First-principles data

With r2SCAN meta-GGA, we obtain for Ba$_3$Ti$_2$O$_7$ (Imm2, #44) (-2% (010) biaxial strain) (remark: doubtful) a hole effective mass (harmonic mean over directions) of 1.383 m₀.
Calculations on Ba5Sb2OSe (P4/mmm) with r2SCAN meta-GGA yield a hole effective mass (harmonic mean over directions) of 0.285 m₀ and a median of the energy distribution of optical transitions of 3.903 eV.
With DFT-LDA, we obtain for Cs$_2$CdTiO$_4$ (I-4, #82) (remark: doubtful) a hole effective mass (harmonic mean over directions) of 2.296 m₀.
With DFT (PBEsol), we obtain for GaBN$_2$ (P3m1, #156) (-2% (0001) biaxial strain) a hole effective mass (harmonic mean over directions) of 0.730 m₀, an energy difference ΔE with respect to the unstrained lattice of 12.14 meV per atom and a mean in-plane normal stress in the tension-positive convention of -11.52 GPa.
With r²SCAN+D3(BJ), we obtain for C$_{50}$H$_{56}$F$_4$N$_4$O$_2$ (P-1, #2) a hole effective mass (harmonic mean over directions) of 2.372 m₀.
With AM05, we obtain for Ca4SbAsBr2 (I-4m2) a hole effective mass (harmonic mean over directions) of 0.544 m₀.
Calculations on C$_{10}$H$_{10}$F$_6$ClN$_2$P (C2/m, #12) with rVV10 (remark: doubtful) yield a hole effective mass (harmonic mean over directions) of 6.334 m₀.
Calculations on MgHgCdS3 (P3m1) with DFT (PBEsol) yield a hole effective mass (harmonic mean over directions) of 0.323 m₀.